Task: estimate the RPBE result for a 6-atom Ru cluster on bare TiC(100) (lowest form found, unreacted with the surface) (remark: the same calculation in r2SCAN+rVV10 missed its lab check; rests on an intact structure that is metastable against reacting with the surface).
Answer: ΔE of fission into supported clusters of size 3 and 3 3.67 eV

Task: estimate the r2SCAN+rVV10 result for Mo(CO)6 adsorbed on amorphous Si3N4 with 4.3 F and 4.3 NH per nm² (1.16 nm² cell) (remark: not checked against measurements; one patch of a glass that a learned potential made; the slab has a lower form).
Answer: molecular adsorption energy (negative if bound) -0.60 eV